Calculated properties

HSE06+rVV10 on r2SCAN+rVV10 geometries predicts that one Zr atom on free-standing monolayer 1H-MoS2 with O in place of one S of the upper face (remark: the same calculation in r2SCAN+rVV10 missed its lab check) has an energy of the transition state for crossing the sheet, with the free atom as zero of -1.90 eV and an energy relative to an adatom on the pristine sheet at the transition state for passing through of 1.23 eV.

HISS gives a silicon monovacancy near the interface of Si3N4 with the (001) face of silicon (3.8 Å into the Si from interface 1) (remark: one site in one model; the defect moves or rebonds away from this site; includes a wider rearrangement of the stack; the same calculation in HSE06 missed its lab check) an ε(+2/0) − E_VBM, Si of 0.25 eV.

r2SCAN ΔSCF on r2SCAN+rVV10 geometries predicts that a surface Ru atom (bonded to O and 9 Ru, and to Cl of the adsorbate; 1.1 Å below the adsorbate-free surface's top heavy atom; one of 4 alike) beside reacted Si(nPr)Cl3 (split into C3H7ClSi (on O and Ru) and 2 × Cl (on Ru)) on Ru(0001), with a quarter layer of O in hcp hollows (2×2) (coverage 0.99 per nm²) (remark: its lab check passed, but had no case like this; other products may be lower) has an E_B(Ru 3d5/2) (E_F = 0, calibrated to one experimental line) of 280.09 eV, a Ru 3d5/2 relative binding energy (substrate line set to zero) of 0.10 eV, an initial-state Ru 3d5/2 chemical shift referenced to the substrate signal of 0.18 eV and a relaxation contribution to the Ru 3d5/2 chemical shift with respect to the substrate peak of -0.08 eV.

LC-ωPBE-D3(BJ)/SMD//B3LYP-D4 gives the aqueous etch step in which OH⁻ breaks the Si-N bond of Si(NH2)2-NH in silicon nitride modeled as the ring cluster Si(NH2)2NH(SiH2NH)2 (3 further explicit waters, etchant at 1 mol/L, associative path) (remark: this method missed its lab check) a Gibbs energy of the fourth transition state relative to the separated reactants (Si-N breaks and 2 H transfers, 25 °C) of 66.3 kJ/mol and a ΔG_PC relative to isolated reactants (T = 25 °C) of -22.7 kJ mol⁻¹.